Al<sub>5</sub>GaNP<sub>2</sub>As<sub>3</sub> (space group #8) | LDA | mixing enthalpy with respect to Cm Ga<sub>6</sub>NP<sub>2</sub>As<sub>3</sub> and Cm Al<sub>6</sub>NP<sub>2</sub>As<sub>3</sub> 29.05 meV/atom